ωB97M-V/SMD//B3LYP-D4 gives Si–Si bond cleavage in the silicon cluster model Si(OH)3-SiH3 by HF and H3O⁺ in aqueous solution (microsolvated by 3 additional H2O, c(preassociated etchant) = 1 mol/L, associative path) (remark: this method missed its lab check) a Gibbs free energy of association of the separated reactants into the reactant complex at 25 °C of 26.4 kJ mol⁻¹, a Gibbs free energy of the first transition state (Si-F bond formation and H transfer) relative to the separated reactants at 25 °C of 58.2 kJ mol⁻¹, a Gibbs free energy of the intermediate (adduct) relative to the separated reactants at 25 °C of 55.1 kJ mol⁻¹, a G_rel of TS2 (Si–Si scission + 2 H transfers, 25 °C, zero at isolated reactants) of 94.3 kJ mol⁻¹ and a G(product complex) − G(separated reactants) at 25 °C of -113.3 kJ mol⁻¹.
LC-ωPBE-D3(BJ)/SMD//B3LYP-D4 predicts that the aqueous reaction of water with the SnO2 model cluster Sn(OH)2F-OSn(OH)3 that breaks the Sn–O bond (3 extra explicit H2O, pure water, hydrolysis reaction) (remark: this method missed its lab check; includes the metal's uptake of water; the metal may hold too few waters; forms with a further bridge, which can be much lower, were left out) has a Gibbs free energy of association of the separated reactants into the reactant complex at 25 °C of -106.7 kJ mol⁻¹, a ΔG‡ (Sn–O cleavage, 25 °C, vs. separated reactants) of -63.1 kJ mol⁻¹ and a G(product complex) − G(separated reactants) at 25 °C of -78.1 kJ mol⁻¹.
ωB97M-V/SMD//B3LYP-D4 gives Si–N bond cleavage in Si(CH2SiH3)(OH)2-NHSiH3 (a cluster model of SiCN) by H3PO4 in aqueous solution (3 extra explicit H2O, [etchant] = 1 M, associative pathway) (remark: this method missed its lab check) a Gibbs free energy of association of the separated reactants into the reactant complex at 25 °C of 23.1 kJ mol⁻¹, an activation free energy from the separated reactants to the first transition state (Si–O bond formation) at 25 °C of 39.3 kJ mol⁻¹, a Gibbs free energy of the intermediate (adduct) relative to the separated reactants at 25 °C of 15.5 kJ mol⁻¹, a Gibbs free energy change ΔG on going from the separated reactants to the second TS (Si–N scission) at 25 °C of 15.8 kJ mol⁻¹ and a G(product complex) − G(separated reactants) at 25 °C of -35.9 kJ mol⁻¹.
LC-ωPBE-D3(BJ)/SMD//B3LYP-D4 predicts that the aqueous cleavage of the Ge-Ge bond of Ge(GeH3)2F-GeH3 (a cluster model of germanium) by HF (3 further explicit waters, etchant at 1 mol/L, direct path with no adduct) (remark: this method missed its lab check) has a Gibbs free energy of association of the separated reactants into the reactant complex at 25 °C of 23.0 kJ mol⁻¹, a Gibbs free energy of the transition state (Ge–F formation, Ge–Ge cleavage and 4 H transfers) relative to the separated reactants at 25 °C of 159.2 kJ mol⁻¹ and a G(product complex) − G(separated reactants) at 25 °C of 20.9 kJ mol⁻¹.
LC-ωPBE-D3(BJ)/SMD//B3LYP-D4 predicts that In–N bond cleavage in In(OH)F(H2O)-NHIn(OH)2(H2O) (a cluster model of InN) by HF in aqueous solution (3 extra explicit H2O, [etchant] = 1 M, incoming ligand coordinates to the metal first) (remark: this method missed its lab check; includes the metal's uptake of water; the metal may hold too few waters; forms with a further bridge, which can be much lower, were left out) has a Gibbs free energy of association of the separated reactants into the reactant complex at 25 °C of -49.9 kJ mol⁻¹, a Gibbs free energy of the first transition state (In-F bond formation and In-O bond cleavage) relative to the separated reactants at 25 °C of -11.7 kJ mol⁻¹, a Gibbs free energy change from the separated reactants to the bond-intact intermediate bearing a new non-water ligand on the metal center at 25 °C of -57.5 kJ mol⁻¹, a free-energy change from the separated reactants to the second transition state (In–N bond scission accompanied by hydrogen transfer) at 25 °C of 4.1 kJ mol⁻¹ and a G(product complex) − G(separated reactants) at 25 °C of -64.2 kJ mol⁻¹.
r2SCAN-D4/SMD//B3LYP-D4 gives Si–Si bond cleavage by water in the Si cluster model SiH(SiH3)(OH)-SiH3 in the aqueous phase (extra explicit H2O: 3, medium: pure water, mechanism: associative) (remark: this method missed its lab check) a Gibbs free energy of association of the separated reactants into the reactant complex at 25 °C of 9.4 kJ mol⁻¹, a relative free energy ΔG of the adduct IM1 at 25 °C (separated reactants taken as zero) of 80.3 kJ mol⁻¹, a Gibbs free energy of TS2 (Si–Si bond cleavage) relative to the separated reactants at 25 °C of 99.6 kJ mol⁻¹, a G(INT2) − G(separated reactants) at 25 °C (bond broken, new group on the center) of 74.4 kJ mol⁻¹, a Gibbs free energy of TS3 (H transfer) relative to the separated reactants at 25 °C of 73.6 kJ mol⁻¹ and a G(product complex) − G(separated reactants) at 25 °C of -77.6 kJ mol⁻¹.
PBE0-D3(BJ)/SMD//B3LYP-D4 predicts that the aqueous cleavage of the B-O bond of [B(OH)3-OSiH3]⁻ (a cluster model of borosilicate glass) by water (helped by H3PO4) (with 3 extra water molecules treated explicitly, 1 mol L⁻¹ etchant, via a dissociative pathway) (remark: this method missed its lab check) has a Gibbs free energy of association of the separated reactants into the reactant complex at 25 °C of -28.2 kJ mol⁻¹, a Gibbs energy of the first transition state relative to the separated reactants (B-O breaks and 2 H transfers, 25 °C) of -10.8 kJ/mol, a Gibbs free energy of the intermediate (bond cleaved, nothing in its place) relative to the separated reactants at 25 °C of -47.6 kJ mol⁻¹, a ΔG‡(TS2) with respect to the separated reactants for B–O bond formation at 25 °C of -0.4 kJ mol⁻¹ and a G(product complex) − G(separated reactants) at 25 °C of -8.0 kJ mol⁻¹.
LC-ωPBE-D3(BJ)/SMD//B3LYP-D4 gives the aqueous cleavage of the Si-Si bond of SiH2(OH)-SiH2CH3 (a cluster model of carbon-doped silicon) by F⁻ (3 extra explicit H2O, [etchant] = 1 M, associative pathway) (remark: this method missed its lab check) a Gibbs free energy of association of the separated reactants into the reactant complex at 25 °C of 24.7 kJ mol⁻¹, a relative free energy ΔG of the adduct IM1 at 25 °C (separated reactants taken as zero) of 42.4 kJ mol⁻¹, a Gibbs free energy of TS2 (Si–Si bond cleavage) relative to the separated reactants at 25 °C of 105.2 kJ mol⁻¹, a G(INT2) − G(separated reactants) at 25 °C (bond broken, new group on the center) of 98.4 kJ mol⁻¹, a free energy of the third transition state (2 hydrogen transfers) relative to the isolated reactants at 25 °C of 97.9 kJ mol⁻¹ and a G(product complex) − G(separated reactants) at 25 °C of -55.1 kJ mol⁻¹.
DLPNO-CCSD(T)/CBS//B3LYP-D4 plus ωB97M-V/SMD solvation gives the aqueous cleavage of the Si-O bond of SiF3-OSiH3 (a cluster model of SiO2) by HF2⁻ (3 further explicit waters, etchant at 1 mol/L, associative path) (remark: this method missed its lab check) a Gibbs free energy of association of the separated reactants into the reactant complex at 25 °C of 30.8 kJ mol⁻¹, a relative free energy ΔG of the adduct IM1 at 25 °C (separated reactants taken as zero) of -17.4 kJ mol⁻¹, a Gibbs free energy of TS2 (Si–F bond formation and 2 H transfers) relative to the separated reactants at 25 °C of 5.9 kJ mol⁻¹, a ΔG(separated reactants → adduct Int2) at 25 °C of -19.7 kJ mol⁻¹, a Gibbs free energy of the third intermediate (adduct) relative to the separated reactants at 25 °C of -33.7 kJ mol⁻¹ and a G_rel of the 4th TS (Si–O bond-breaking step, 25 °C, separated reactants as reference) of -13.4 kJ mol⁻¹.
LC-ωPBE-D3(BJ)/SMD//B3LYP-D4 predicts that HF-induced Ge-Ge bond breaking in GeH(GeH3)(OH)-GeH3 (a germanium cluster model) in water (direct mechanism with no adduct intermediate, 3 additional explicit waters, etchant concentration 1 mol/L) (remark: this method missed its lab check) has a Gibbs free energy of association of the separated reactants into the reactant complex at 25 °C of 16.8 kJ mol⁻¹, a Gibbs free energy of the transition state (Ge–F formation, Ge–Ge cleavage and 2 H transfers) relative to the separated reactants at 25 °C of 148.9 kJ mol⁻¹ and a G(product complex) − G(separated reactants) at 25 °C of 7.0 kJ mol⁻¹.
LC-ωPBE-D3(BJ)/SMD//B3LYP-D4 predicts that the aqueous cleavage of the Si-H bond of Si(OSiH3)2(SiH3)-H (a cluster model of silicon's native oxide) by water (extra explicit H2O: 3, medium: pure water, mechanism: associative) (remark: this method missed its lab check) has a Gibbs free energy of association of the separated reactants into the reactant complex at 25 °C of 29.0 kJ mol⁻¹, a G_rel of the 1st TS (Si–O formation with 2-fold H transfer, 25 °C, separated reactants as reference) of 84.1 kJ mol⁻¹, a Gibbs free energy of the intermediate (adduct) relative to the separated reactants at 25 °C of 75.2 kJ mol⁻¹, a ΔG(TS2) vs. separated reactants (Si-H breaks, 2 H transfers, 25 °C) of 95.3 kJ mol⁻¹ and a G(product complex) − G(separated reactants) at 25 °C of -74.9 kJ mol⁻¹.
r2SCAN-D4/SMD//B3LYP-D4 predicts that the aqueous oxidation of the Si-Si bond of SiH(SiH3)F-SiH3 (a cluster model of silicon) by HO2⁻ (3 further explicit waters, etchant at 1 mol/L, multistep oxidation) (remark: this method missed its lab check) has a Gibbs free energy of association of the separated reactants into the reactant complex at 25 °C of 14.4 kJ mol⁻¹, a relative free energy ΔG of the adduct IM1 at 25 °C (separated reactants taken as zero) of 12.5 kJ mol⁻¹, a Gibbs energy of the second transition state relative to the separated reactants (Si-O forms and Si-O breaks, 25 °C) of 17.8 kJ/mol, a Gibbs energy of the second intermediate relative to the separated reactants (with the bond whole, 25 °C) of -1.9 kJ/mol, a Gibbs energy of the third transition state relative to the separated reactants (Si-O forms and Si-O breaks, 25 °C) of 18.6 kJ/mol and a Gibbs free energy of the third intermediate (adduct) relative to the separated reactants at 25 °C of -34.0 kJ mol⁻¹.
ωB97M-V/SMD//B3LYP-D4 gives aqueous-phase Al–O bond scission by HF + H3O⁺ in the Al2O3 model cluster AlF2(H2O)-OAl(OH)2(H2O) (1 M pre-complexed etchant, +3 explicit H2O, new metal-ligand bond forms first) (remark: this method missed its lab check; includes the metal's uptake of water; the metal may hold too few waters; forms with a further bridge, which can be much lower, were left out) a Gibbs free energy of association of the separated reactants into the reactant complex at 25 °C of -45.7 kJ mol⁻¹, an activation free energy from the separated reactants to the first transition state (Al–F bond formation) at 25 °C of -8.2 kJ mol⁻¹, a Gibbs free energy change from the separated reactants to the bond-intact intermediate bearing a new non-water ligand on the metal center at 25 °C of -76.0 kJ mol⁻¹, a Gibbs free energy change ΔG on going from the separated reactants to the second TS (Al–O scission) at 25 °C of -39.3 kJ mol⁻¹ and a G(product complex) − G(separated reactants) at 25 °C of -43.8 kJ mol⁻¹.
ωB97M-V/SMD//B3LYP-D4 predicts that the wet-etch reaction in which aqueous OH⁻ breaks the Si-Si bond of silicon modeled as a Si(OH)2F-SiH3 cluster (3 extra explicit H2O, [etchant] = 1 M, associative pathway) (remark: this method missed its lab check) has a Gibbs free energy of association of the separated reactants into the reactant complex at 25 °C of -22.9 kJ mol⁻¹, an activation free energy from the separated reactants to the first transition state (Si–O bond formation) at 25 °C of 24.0 kJ mol⁻¹, a relative free energy ΔG of the adduct IM1 at 25 °C (separated reactants taken as zero) of -27.4 kJ mol⁻¹, a Gibbs free energy of TS2 (Si–Si bond cleavage) relative to the separated reactants at 25 °C of -1.1 kJ mol⁻¹, a G(INT2) − G(separated reactants) at 25 °C (bond broken, new group on the center) of -28.4 kJ mol⁻¹ and a Gibbs free energy of TS3 (H transfer) relative to the separated reactants at 25 °C of -26.3 kJ mol⁻¹.
PBE0-D3(BJ)/SMD//B3LYP-D4 predicts that the aqueous cleavage of the Si-Si bond of SiH-Si under the dimer of a nine-atom cage cut from Si(100) and capped with H (a cluster model of silicon) by F⁻ (direct mechanism with no adduct intermediate, 3 additional explicit waters, etchant concentration 1 mol/L) (remark: this method missed its lab check) has a Gibbs free energy of association of the separated reactants into the reactant complex at 25 °C of 31.6 kJ mol⁻¹, a Gibbs energy at 25 °C of transition state 1 (Si–F formation with Si–Si scission) with respect to the infinitely separated reactants of 107.6 kJ mol⁻¹, a ΔG of the intermediate vs. separated reactants (bond broken, new group bound to the center, 25 °C) of 92.3 kJ mol⁻¹, a G(TS2) − G(separated reactants) for H transfer at 25 °C of 122.6 kJ mol⁻¹ and a G(product complex) − G(separated reactants) at 25 °C of 3.5 kJ mol⁻¹.
ωB97M-V/C-PCM//B3LYP-D4 gives the bond-cleaving attack of HF on the Si–O bond of the Si cluster model SiH2(SiH3)-OH in water (3 extra explicit H2O, [etchant] = 1 M, associative pathway) (remark: this method missed its lab check) a Gibbs free energy of association of the separated reactants into the reactant complex at 25 °C of 22.2 kJ mol⁻¹, a relative free energy ΔG of the adduct IM1 at 25 °C (separated reactants taken as zero) of 65.3 kJ mol⁻¹, a ΔG(separated reactants → adduct Int2) at 25 °C of 8.6 kJ mol⁻¹ and a G(product complex) − G(separated reactants) at 25 °C of 7.2 kJ mol⁻¹.